Calculated properties

According to LC-ωPBE-D3(BJ)/SMD//B3LYP-D4 with no outer waters, the aqueous conversion of [Ni(NH3)3(OH)(H2O)2]⁺ (octahedral, triplet) to [Ni(NH3)3(OH)]⁺ (square planar, singlet) (balanced by liquid water) (remark: not checked against measurements) has a standard Gibbs energy change at 25 °C of -5.9 kJ/mol.
According to ωB97M-V/SMD//B3LYP-D4 with no outer waters, the aqueous conversion of [Fe(CN)4(H2O)2]²⁻ (octahedral, singlet, ligand bound by 4 C) to [Fe(CN)4]²⁻ (tetrahedral, quintet, ligand bound by 4 C) (balanced by liquid water; ligand, in any protonation state: cyanide) (remark: not checked against measurements; a species may have a lower form) has a standard Gibbs energy change at 25 °C of -12.5 kJ/mol.